[DFT-PBEsol] ordered Hf₀.₅Ti₀.₅Sn₂Al₃ (I4̄2m): min. optical phonon freq. at Γ (imag. as negative) = 62.42 cm⁻¹
[DFT-PBEsol] ZnAuAgSiS₄ (I4̄): min. optical phonon freq. at Γ (imag. as negative) = -25.02 cm⁻¹
[DFT-PBEsol] kotulskite (palladium monotelluride) (P6₃/mmc), applied [11̄00]–[0001] shear of +2.25%: min. optical phonon freq. at Γ (imag. as negative) = 76.97 cm⁻¹
[SevenNet-0 (machine-learned potential)] distrontium iridium tetroxide (P2/m): min. optical phonon freq. at Γ (imag. as negative) = 54.38 cm⁻¹
[GFN1-xTB (tight binding)] Ge₉C (I4̄): min. optical phonon freq. at Γ (imag. as negative) = 77.59 cm⁻¹
[PET-OMat-S (machine-learned potential)] Mo₇Mn (P4/mmm): min. optical phonon freq. at Γ (imag. as negative) = 103.8 cm⁻¹
[PET-OMat-S (machine-learned potential)] CoFe₄Se₈ (C2/m): min. optical phonon freq. at Γ (imag. as negative) = 69.94 cm⁻¹
[PET-OMAD-S (machine-learned potential)] RbSc2TlSe4 (P-6m2): min. optical phonon freq. at Γ (imag. as negative) = 40.95 cm⁻¹
[PET-OMat-S (machine-learned potential)] IrTi₃N (Pm3̄m): min. optical phonon freq. at Γ (imag. as negative) = 70.13 cm⁻¹
[DFT-PBEsol] PbSrBa₂S₄ (P2/m): min. optical phonon freq. at Γ (imag. as negative) = 39.89 cm⁻¹
[SevenNet-l3i5 (machine-learned potential)] Sc3Hf2TaCo6 (Cmmm): min. optical phonon freq. at Γ (imag. as negative) = 41.81 cm⁻¹
[rVV10] Si₆H₁₆O₄P₂ (P1̄): min. optical phonon freq. at Γ (imag. as negative) = 36.96 cm⁻¹
[DFT-PBEsol] La4CoAg2 (C2/m): min. optical phonon freq. at Γ (imag. as negative) = 33.90 cm⁻¹
[optPBE-vdW] C15 Ni₂La: min. optical phonon freq. at Γ (imag. as negative) = 94.94 cm⁻¹
[DFT-PBEsol] Cd₂Cr₄CAs (P3̄m1) (remark: not the ground state; doubtful): min. optical phonon freq. at Γ (imag. as negative) = 58.54 cm⁻¹
[DFT-HSE06] AlAgPdHf (F4̄3m): min. optical phonon freq. at Γ (imag. as negative) = 97.97 cm⁻¹